Computed values

## delta-GaSe [P63mc]
r2SCAN+D3(BJ) results
electron effective mass: 0.14 m_e
expt.: GaSe (phase not stated): electron mass = 0.3 m_e (along c, direct-gap conduction band minimum)

## Rb2PbClF6 [Fm-3m]
r²SCAN results
density: 4.031 g/cm³
mean distance to the nearest neighbour: 2.402 Å
lattice constant a: 9.544 Å
mean distance from the Rb site to its 12 nearest neighbours: 3.388 Å

## ordered W0.5Mo0.5S0.25Se1.75 [Pm], (001) in-plane biaxial strain of +1.5%
r2SCAN+D3(BJ) results
volume: 21 Å³/atom

## Tm2Ni12As7 [P-6]
PBE results
lattice constant a: 9.332 Å
lattice constant c: 3.813 Å